Task: estimate the r²SCAN, initial state alone result for Si7B6O23 [Ima2] (element: O).
Answer: mean initial-state O 1s core-level binding energy 526.03 eV and initial-state ΔE_B of O 1s (max − min over sites) 0.25 eV

Q: What does DFT (r2SCAN) give for MnNa2H2O [No. 9]?
A: The density is 2.38 g/cm³ and the atomisation energy per atom is 2.97 eV per atom.

Q: What does DFT (r2SCAN) give for Sn5Li2 [No. 127]?
A: The magnetization M is 0.00 Bohr magnetons per atom.

Task: estimate the r²SCAN+rVV10 result for Ru4FeSi3 [No. 141].
Answer: magnetization M 0.52 Bohr magnetons per atom